{"compound": "BaSr2MgSi2O8", "space_group": "P-3m1", "system": "Ba vacancy", "method": "DFT-HSE06", "remark": "further charges may be stable", "(0/-) acceptor level above the valence band [eV]": 0.89, "(0/-) acceptor level below the conduction band [eV]": 5.77}
{"compound": "In2S5Zn2", "space_group": "No. 186", "system": "positive charge carriers (holes)", "method": "r²SCAN + spin-orbit coupling", "remark": "The undoped crystal's own electrons and holes change the coefficient by 10 μV/K or more up to 10¹⁹ per cm³ at 600 K and up to 10¹⁹ at 900 K, and the second set's often at heavier doping and lower temperature too. Those values, of which some even have their sign reversed, hang on the gap, and on giving electrons and holes the same relaxation time. r2SCAN usually makes a gap too narrow. HSE06 gives these bands a gap of 0.85 eV", "thermoelectric power (TEP) at 600 K with doping of 1e+18 per cubic centimetre [μV K⁻¹]": 31}
{"compound": "dicesium uranyl tetrachloride", "space_group": "No. 12", "system": "positive charge carriers (holes)", "method": "HSE06 + spin-orbit coupling", "remark": "The holes are so heavy that they may hop rather than move in bands, which the calculation assumes", "thermoelectric power (TEP) at 900 K with doping of 1e+18 per cubic centimetre [μV K⁻¹]": 831, "thermoelectric power (TEP) at 900 K with doping of 1e+19 per cubic centimetre [μV K⁻¹]": 632, "thermoelectric power (TEP) at 900 K with doping of 1e+20 per cubic centimetre [μV K⁻¹]": 434, "thermoelectric power (TEP) at 900 K with doping of 1e+21 per cubic centimetre [μV K⁻¹]": 236}
{"compound": "film of Sr(111) on ThO2(111)", "method": "r²SCAN+rVV10", "remark": "this method failed a lab check: a work of adhesion's change between two substrates", "Young's contact angle [degrees]": 59}
{"compound": "O6PbRaSi2", "space_group": "No. 63", "system": "at 300 K", "method": "DFT-r2SCAN", "phonon frequency below which 50% of the heat is carried [1/cm]": 57}
{"compound": "MnPdPt2", "space_group": "No. 123", "method": "r²SCAN + spin-orbit coupling", "magnetic anisotropy energy density [MJ/m³]": 2.91, "magnetocrystalline anisotropy energy [meV per magnetic atom]": 1.1, "anisotropy field [T]": 7.9, "hardness parameter κ": 2.05, "upper limit of the energy product [kJ/m³]": 172}
{"compound": "α-quartz silica", "system": "Al-C pair (Al_Si–C_O)", "method": "PBE0", "remark": "Al_Si–C_O(-1) is lower with its parts further apart", "E_bind ((Al_Si–C_O)′ formed from Al_Si′ + C_O×, isolated defects minus complex) [eV]": -0.42}
{"compound": "Ca2O10Si2TiZr", "space_group": "No. 2", "system": "Ti-site Al, in the growth that favours it most", "method": "r²SCAN with HSE06 band edges", "midgap formation energy [eV]": 0.70}
{"compound": "F2MoO", "space_group": "No. 87", "method": "r²SCAN+U", "average volume of molybdenum atoms by Bader partitioning [Å3]": 11.2, "average volume of oxygen atoms by Bader partitioning [Å3]": 16.5, "average volume of fluorine atoms by Bader partitioning [Å3]": 14.7}
{"compound": "barium aluminum niobate", "space_group": "No. 225", "system": "Ba-site La, in the growth that favours it most", "method": "r²SCAN with HSE06 band edges", "remark": "further charges may be stable", "defect formation energy ΔHD,q (q = +1, EF = EV) [eV]": -3.27}
{"compound": "Ca3F2Sn", "space_group": "No. 63", "method": "DFT-r2SCAN", "polaron mass for holes [m_e]": 2.8}
{"compound": "TiSe2/single-layer PbI2 contact", "method": "r²SCAN+rVV10 with HSE06 band edges", "remark": "this method failed a lab check: a barrier's change between two contacts, against spectra", "φBn [eV]": 1.101}
{"compound": "GaGeTe/GeSe heterobilayer", "method": "r²SCAN+rVV10", "interfacial dipole step ΔV [eV]": -0.127}
{"compound": "B2Co4Ta", "space_group": "No. 65", "method": "r²SCAN + spin-orbit coupling", "magnetic anisotropy energy density [MJ/m³]": 0.28, "magnetocrystalline anisotropy energy [meV per magnetic atom]": 0.031, "anisotropy field [T]": 0.77, "hardness parameter κ": 0.64, "upper limit of the energy product [kJ/m³]": 172}
{"compound": "cubic PbTiO3(110) covered by CuBSe2(101)", "method": "r²SCAN+rVV10", "interface dipole barrier [eV]": 1.74}
{"compound": "MgHgSe2", "space_group": "Pna21", "method": "r²SCAN+rVV10", "abs(CQ) for Hg [MHz]": 9.14, "max. NQR freq. (Hg) [MHz]": 4.90}
{"compound": "BaCaAu2P2", "space_group": "P-3m1", "method": "DFT-r2SCAN", "EFG asymmetry (Au)": 0.00, "abs(CQ) for Au [MHz]": 704, "max. NQR freq. (Au) [MHz]": 352}
{"compound": "Cu2ZnSnS4", "space_group": "I-4", "system": "on the r2SCAN structure", "method": "G0W0 and the Wannier-Mott model, for the lowest exciton, which may be dark or indirect", "remark": "with the binding by the Wannier–Mott model", "calculated optical energy gap [eV]": 1.17}
{"compound": "Nb4AuGeC2", "space_group": "P-6m2", "system": "197Au Mössbauer spectrum", "method": "DFT-r2SCAN", "Au Mössbauer ΔEQ [mm/s]": -3.73, "gold electric field gradient (Vzz) [×10²¹ V/m²]": -35.2, "EFG asymmetry (Au)": 0.00}
{"compound": "CoIrPt6", "space_group": "No. 139", "system": "193Ir Mössbauer resonance", "method": "DFT-r2SCAN", "Ir Mössbauer ΔEQ [mm/s]": -0.94, "iridium electric field gradient (Vzz) [×10²¹ V/m²]": -6.08, "EFG asymmetry (Ir)": 0.00}
{"compound": "AuSiTe", "space_group": "No. 12", "method": "r²SCAN+rVV10", "VLT (10 nm film) [%]": 32}
{"compound": "chalcopyrite CuBSe2", "space_group": "I-42d", "system": "Se vacancy", "method": "DFT-HSE06", "remark": "further charges may be stable", "(2+/0) transition level above the valence band [eV]": 0.20, "(2+/0) transition level below the conduction band [eV]": 2.19, "(0/-) acceptor level above the valence band [eV]": 0.86, "(0/-) acceptor level below the conduction band [eV]": 1.53, "(-/2-) double acceptor level above the valence band [eV]": 1.45, "(-/2-) double acceptor level below the conduction band [eV]": 0.94}
{"compound": "Zr2IrPd", "space_group": "Amm2", "method": "DFT-r2SCAN", "iridium electric field gradient (Vzz) [×10²¹ V/m²]": 19.0, "EFG asymmetry (Ir)": 0.55, "abs(CQ) for Ir [MHz]": 374, "max. NQR freq. (Ir) [MHz]": 196}
{"compound": "IrRhV", "space_group": "No. 63", "method": "DFT-r2SCAN", "iridium electric field gradient (Vzz) [×10²¹ V/m²]": 7.64, "EFG asymmetry (Ir)": 0.93, "abs(CQ) for Ir [MHz]": 151, "max. NQR freq. (Ir) [MHz]": 85.6}